Simulation summary

## Ti3Fe2In (No. 123)
DFT-r2SCAN results
D(E) averaged from about 0.4 eV below to about 0.4 eV above E_F: 0.591 states/eV per atom
highest zone-center phonon frequency of the computed cell: 346.3 cm^-1

## Ti3AlCN MAX phase (No. 164)
DFT-HSE06 results
D(E) averaged from about 0.4 eV below to about 0.4 eV above E_F: 0.332 states/eV per atom

## Ni9Ga2Ge (No. 164)
DFT-PBEsol results
D(E) averaged from about 0.4 eV below to about 0.4 eV above E_F: 0.954 states/eV per atom
electron spin polarization in an energy window around E_F: -21.56 %
modulus of rigidity (Hill average): 88.87 GPa
Hill Young's modulus E_H: 233.8 GPa
highest zone-center phonon frequency of the computed cell: 292.7 cm^-1
maximum spin magnetic moment on a single atom: 0.213 Bohr magnetons

## HfTi2V6Mn3 (No. 71)
DFT-r2SCAN results
D(E) averaged from about 0.4 eV below to about 0.4 eV above E_F: 0.978 states/eV per atom